Computed values

Within optB88-vdW//r²SCAN+rVV10, WCl5 adsorbed on a full inhibitor layer of (dimethylamino)trimethylsilane (bound by SiMe3(NMe2) + H* → SiC3H9* + C2H7N; 2.8 per nm²), less one molecule per cell, on amorphous SiO2 film surface with an areal OH density of 4.1/nm² (1.45 nm² cell) (remark: not checked against measurements; one patch of a glass that a learned potential made; the slab has a lower form) is found to have an E_ads of the molecule (negative = bound) of -0.94 eV. Tricarbonyl(trimethylenemethane)ruthenium adsorbed on a full inhibitor layer of butylamine (bound by BuNH2 → C4H11N*; 1.7 per nm²), less one molecule per cell, on amorphous Si3N4 with 4.3 NH2 and 4.3 NH per nm² (1.16 nm² cell) was studied in ωB97M-V//r²SCAN+rVV10 (remark: not checked against measurements; one patch of a glass that a learned potential made; the slab has a lower form), where its E_ads of the molecule (negative = bound) equals -0.81 eV. Within optB88-vdW//r²SCAN+rVV10, trimethylaluminium adsorbed on pristine TiN(100) (1.16 nm² cell) (remark: not checked against measurements) is found to have an E_ads of the molecule (negative = bound) of -1.90 eV. Methoxo(methyl)bis(methylcyclopentadienyl)hafnium adsorbed on a full inhibitor layer of acetylacetone (enol) (bound by Hacac → C5H7O2* + ½ H2; 2.7 per nm²), less one molecule per cell, on clean tungsten (110) surface (1.48 nm² cell) was studied in rev-vdW-DF2//r²SCAN+rVV10 (remark: not checked against measurements), where its E_ads of the molecule (negative = bound) equals -1.35 eV. Within r²SCAN+rVV10, tricarbonyl(cycloheptatriene)molybdenum adsorbed on bare C54-TiSi2(001) (1.57 nm² cell) (remark: not checked against measurements; a lower, reacted state exists; includes a rearrangement of the surface; the adsorbed molecule has a nearly broken bond; the slab has a lower form) is found to have an E_ads of the molecule (negative = bound) of -3.21 eV. Dicarbonyl(cyclopentadienyl)cobalt adsorbed on a full inhibitor layer of bis(dimethylamino)dimethylsilane (bound by SiMe2(NMe2)2 → SiC6H17N2* + ½ H2; 1.9 per nm²), less one molecule per cell, on bare Ru(0001) (1.57 nm² cell) was studied in rev-vdW-DF2//r²SCAN+rVV10 (remark: not checked against measurements), where its E_ads of the molecule (negative = bound) equals -2.99 eV. RuO4 adsorbed on amorphous Al2O3 film surface with an areal OH density of 7.2/nm² (1.11 nm² cell) was studied in r²SCAN+rVV10 (remark: not checked against measurements; includes a surface proton's move; one patch of a glass that a learned potential made; the slab has a lower form), where its E_ads of the molecule (negative = bound) equals -0.96 eV. Tricarbonyl(trimethylenemethane)ruthenium adsorbed on a full inhibitor layer of 3-hexyne (bound by hexyne + H* → C6H11*; 2.7 per nm²), less one molecule per cell, on amorphous TiO2 film surface with an areal OH density of 4.1/nm² (1.46 nm² cell) was studied in HSE06-D3(BJ)//r²SCAN+rVV10 (remark: not checked against measurements; one patch of a glass that a learned potential made), where its E_ads of the molecule (negative = bound) equals -0.74 eV. Bis(ethylbenzene)molybdenum adsorbed on a full inhibitor layer of trimethoxy(propyl)silane (bound by Si(nPr)(OMe)3 → SiC5H13O2* + CH2O* + ½ H2; 2.0 per nm²) on bare Mo(110) (1.54 nm² cell) was studied in rev-vdW-DF2//r²SCAN+rVV10 (remark: not checked against measurements), where its E_ads of the molecule (negative = bound) equals -0.74 eV. Within optB88-vdW//r²SCAN+rVV10, tris(dimethylamino)(methyl)silane adsorbed on clean copper (111) surface (0.88 nm² cell) (remark: not checked against measurements) is found to have an E_ads of the molecule (negative = bound) of -0.79 eV. H2O adsorbed on a full inhibitor layer of chlorotrimethylsilane (bound by SiMe3Cl + H* → SiC3H9* + HCl; 2.5 per nm²) on amorphous HfO2 with 6.7 OH per nm² (1.19 nm² cell) was studied in optB88-vdW//r²SCAN+rVV10 (remark: r2SCAN+rVV10 missed its lab check on layers' densities and losses; one patch of a glass that a learned potential made), where its E_ads of the molecule (negative = bound) equals -0.95 eV. RuO4 adsorbed on a-WO3 surface (4.1 OH nm⁻²) representing the native oxide of tungsten (1.46 nm² cell) was studied in optB88-vdW//r²SCAN+rVV10 (remark: not checked against measurements; one patch of a glass that a learned potential made), where its E_ads of the molecule (negative = bound) equals -0.69 eV.